First-principles data

Formula; Space group; Functional; Formation energy [eV per atom]
MgNb2Ni3; P4/mmm, no. 123; PET-OMat-S (machine-learned potential); -0.1